Computed values

crystalline Ir(acac)3, molecular crystal, space group P21/c, 4 formula units per primitive cell, hypothetical packing copied from the Cr analogue
functional: rev-vdW-DF2
density: 2.024 g cm⁻³
lattice parameter (unique axis): 7.390 Å
lowest optic mode frequency at the Brillouin-zone centre: 16 cm-1